Task: estimate the PBE+D3(BJ) result for WMoS3Se [Cm] (+1.5% biaxial strain in the (100) plane).
Answer: hole mass (harmonic mean over directions) 0.663 m_e, energy relative to the unstrained cell 6.426 meV/atom and mean in-plane stress, positive in tension 3.897 GPa